Task: estimate the rev-vdW-DF2 result for NO adsorbed on Ru(0001) precovered with 2.5 acac per nm² (1.59 nm² cell, acac: acetylacetonate).
Answer: d_min(N–Ru), adsorbate N to surface Ru 2.02 Å and adsorbate N–O bond length 1.24 Å